DFT results

## ordered ZrSi1.5Ge0.5 (C2)
PBE results
density of states within about 0.2 eV of the Fermi energy: 0.343 states/eV per atom